At the PET-OMat-S+D3(BJ) (machine-learned potential) level, rhombohedral barium palladium chloride BaPdCl6 [R-3m] shows a formation energy of -1.5 eV atom⁻¹.
According to PBEsol, Au2CuSn4 [C2/m] (at 1.5 GPa) has a V/N of 22 Å^3/atom.